{"compound": "orthorhombic WCo5Pd2", "space_group": "Fmmm", "method": "MACE-MPA-0 (machine-learned potential)", "K_0 [GPa]": 193}